DFT results

Rb2CoF4 in I4/mmm (+2% uniaxial strain along [110], other dimensions held) was studied in PBEsol, where its density of states within about 0.2 eV of the Fermi energy equals 0.786 states/eV per atom, its spin polarisation near the Fermi level equals -100 %, its max. atomic spin moment ms equals 2.673 μB, its strain energy per atom equals 1.140 meV per atom and its stress along the uniaxial loading direction (positive for tension) equals 1.455 GPa.
Within vdW-DF2, the Y-Ni-Zn-Al compound Y₃NiZn₂Al₃ in P6̄2m, No. 189 (ε_[0001] = -2%, uniaxial) is found to have a density of states within about 0.2 eV of the Fermi energy of 0.671 states/eV per atom, a strain energy per atom of 1.117 meV per atom and a stress along the uniaxial loading direction (positive for tension) of -0.761 GPa.
Within LDA, Hf2VIn in P4/mmm (+1% biaxial strain in the (001) plane, other dimensions held) is found to have a density of states within about 0.2 eV of the Fermi energy of 1.124 states/eV per atom and a mean Fermi speed of 2.685 10⁵ m/s.
Within LDA, Mg3IrAu2 in P4/mmm is found to have a density of states within about 0.2 eV of the Fermi energy of 0.297 states/eV per atom.